intermetallic BaPtAl (P-6m2) (in the unit cell of BaPtSb) was studied in GGA-PBEsol, where its DOS within ~0.2 eV of EF equals 0.745 states/eV per atom and its mean Fermi speed equals 4.385 10⁵ m/s.
Within GGA-PBEsol, lanthanum aluminum oxide (LaAlO₃) (I4/mcm) (+1.5% [110]/[001] shear strain) is found to have a me* of 0.62 m0.
Within SevenNet-0 (machine-learned potential), silver gold telluride (AgAuTe) (Cmcm) is found to have a V/N of 26.6 Å³ per atom.
indium gallium arsenide (InGa₂As₃) (Imm2) was studied in DFT-LDA (remark: doubtful: the gap is so narrow that the bands may be crossed or inverted), where its computed energy gap equals 0.06 eV.